Computed values

r2SCAN predicts that cubic ordered Hf$_{0.5}$Zr$_{0.5}$Co (Fm-3m) has a colour CIELAB (L*) of 72, a colour CIELAB (a*) of 2, a colour CIELAB (b*) of -5 and a colour CIELAB (C*) of 6.
r2SCAN predicts that low-temperature argyrodite ILi$_{6}$PS$_{5}$ has an electrons per atom (filled shells, P 3p) of 2.8, an electrons per atom (filled shells, S 3p) of 5.0, a band centre from the valence band top (filled shells, S 3p) of -1.46 eV, an electrons per atom (filled shells, I 5p) of 5.6 and a band centre from the valence band top (filled shells, I 5p) of -1.16 eV.
r2SCAN predicts that triclinic O$_{3}$RbTc (P-1) has a volume of 19.1 Å³ per atom.
r2SCAN predicts that tetragonal AuIrTiZn (P4mm) has a unscreened plasma energy of free electrons of 4.53 eV, a least unscreened plasma energy over polarisations of 4.42 eV, a lowest plasmon of 12.64 eV, a plasmonic quality −ε1/ε2 at 633 nm of 0.04, a sunlight absorbed by an opaque piece of 42 % and a daylight through a 10 nm film of 23 %.
r2SCAN+rVV10 gives orthorhombic CuRb$_{2}$S$_{4}$Ta (Fddd) a shear modulus of 10.9 GPa, a Young's modulus of 28.4 GPa, a Poisson ratio of 0.30, a density of 4.11 g/cm³, a hydrostatic bulk modulus of 21.1 GPa and a universal anisotropy index of 2.7.
r2SCAN+rVV10 predicts that monoclinic C$_{5}$ClN$_{5}$S$_{3}$ (P2$_{1}$/c) has an energy above hull of 357 meV/atom, a cohesive energy of 4.92 eV/atom and a density of 1.95 g/cm³.
r2SCAN gives trigonal CdCl$_{6}$LiSc (P-31c) a distance to the next valence band of 0.00 eV.
r2SCAN+rVV10 gives PtI4 (Pbca) a mean electron mass of 3.00 electron masses.
r2SCAN predicts that tetragonal AgBaMgSn$_{2}$ (I-4m2) has a mean Bader basin volume (Ba) of 28.8 Å³, a mean Bader basin volume (Mg) of 8.2 Å³, a mean Bader basin volume (Ag) of 26.7 Å³ and a mean Bader basin volume (Sn) of 38.2 Å³.
r2SCAN predicts that hexagonal In$_{3}$IrSr$_{2}$ (P6$_{3}$/mmc) has a states at the Fermi level per eV per atom of its element (Sr 4d) of 0.34, a states at the Fermi level per eV per atom of its element (Ir 5d) of 0.49, a states at the Fermi level per eV per atom of its element (In 5s) of 0.031 and a states at the Fermi level per eV per atom of its element (In 5p) of 0.42.
r2SCAN predicts that MgAl7 (Fm-3m) has a field gradient Vzz (Mg) of 0.00 ×10²¹ V/m².
r2SCAN gives Hf3Fe2Ru (P4/mmm) a shear modulus of 92.4 GPa, a Young's modulus of 235 GPa, a Poisson ratio of 0.27, a density of 13 g/cm³, a hydrostatic bulk modulus of 174 GPa and a universal anisotropy index of 0.42.